HfZrSe3Te (C2/m), sheet, 2 layers | DFT-LDA | calculated bandgap: 0.00 eV